Calculated properties

DFT-r2SCAN predicts that Ag2SrBaSe2F2 (P4mm) has a longitudinal e$_{max}$ of 0.17 C/m2, a maximum longitudinal piezoelectric strain coefficient of 2.9 pC/N, a highest shear-mode piezoelectric charge coefficient of 5.1 pC/N, an absolute value of the hydrostatic piezoelectric modulus d$_{h}$ of 1.2 pC/N, a maximum g$_{33}$ over all directions of 26.5 mV m/N and a highest thickness coupling coefficient k_t² of 0.3 %. r²SCAN+rVV10 and r²SCAN gives BaAg2HfSe4 (I222) a longitudinal e$_{max}$ of 0.23 C/m2, a maximum longitudinal piezoelectric strain coefficient of 13.2 pC/N, a highest shear-mode piezoelectric charge coefficient of 46.3 pC/N, an absolute value of the hydrostatic piezoelectric modulus d$_{h}$ of 0.0 pC/N, a maximum g$_{33}$ over all directions of 110 mV m/N and a highest thickness coupling coefficient k_t² of 0.8 %. DFT-r2SCAN predicts that ordered BeTe$_{0.6}$Se$_{0.4}$ (I-4m2) has a longitudinal e$_{max}$ of 0.32 C/m2, a maximum longitudinal piezoelectric strain coefficient of 2.8 pC/N, a highest shear-mode piezoelectric charge coefficient of 4.9 pC/N, an absolute value of the hydrostatic piezoelectric modulus d$_{h}$ of 0.0 pC/N, a maximum g$_{33}$ over all directions of 37.9 mV m/N and a highest thickness coupling coefficient k_t² of 1.0 %. r²SCAN+rVV10 and r²SCAN predicts that Bi$_{2}$ZnCaBa (Cmc2$_{1}$) has a longitudinal e$_{max}$ of 0.71 C/m2, a maximum longitudinal piezoelectric strain coefficient of 16.6 pC/N, a highest shear-mode piezoelectric charge coefficient of 23.8 pC/N, an absolute value of the hydrostatic piezoelectric modulus d$_{h}$ of 2.5 pC/N, a maximum g$_{33}$ over all directions of 76.3 mV m/N and a highest thickness coupling coefficient k_t² of 4.3 %.